Formula  Symmetry  Case  Functional  Remark  Result
zirconium trialuminide  #139  isolated 2.8 nm thick (001) slab, D0₂₃, 19 atomic layers, symmetric Al termination, cleaved 2.14 Å above the next Al–Zr plane  PBEsol + non-self-consistent spin-orbit coupling on rescaled r2SCAN geometries  -  electronic density of states at the Fermi energy, N(E_F) 0.393 states/(eV atom)
Ru  P63/mmc  randomly placed Re atoms on Ru sites, 6.2 per 100 lattice sites  LDA on PBEsol geometries  -  electronic density of states at the Fermi energy, N(E_F) 0.81 states/(eV atom)
tantalum  #229  random distribution of Sn on the Ta sublattice, 6.0 for every 100 atomic sites of the perfect crystal  LDA on PBEsol geometries  -  electronic density of states at the Fermi energy, N(E_F) 1.1 states/(eV atom)
CuAl2  I4/mcm  free-standing 0.75 nm thick (101) film, 12 atomic layers, both faces Al-terminated and cut 0.34 Å above the next Cu layer, with 4.3 N atoms/nm² adsorbed in an ordered layer on the top face  r2SCAN  partly reconstructed from the ideal cut  electronic density of states D(E_F) per atom of the conducting material 0.228 states/(eV atom)